| crystal | functional | remark | result |
|---|---|---|---|
| cyclic C(C(CH)(CH2))CH(O)CHC(C)CHCH adsorbed on Ru(0001) | optB88-vdW//rev-vdW-DF2 | the same calculation in rev-vdW-DF2 missed its lab check | formation energy (against CH4(g), H2O(g) and H2(g)) 9.56 eV |
| SiH2CH3* on Mo(110) | rev-vdW-DF2 | this method missed its lab check | formation energy (against CH4(g), SiH4(g) and H2(g)) -1.98 eV |